First-principles data

Task: estimate the DFT (LDA) result for C substituting for N (site 5 of 7) in Hf4Ti3N7 (space group R3m) (4.76% C).
Answer: density of states within about 0.4 eV of the Fermi level 0.344 states/eV per atom

Q: What does DFT-PBEsol give for HfCo₄Ag (space group F4̄3m)?
A: The density of states within about 0.4 eV of the Fermi level is 1.224 states/eV per atom, the spin polarisation near the Fermi level is -58.89 % and the largest spin moment on one atom is 1.267 μB.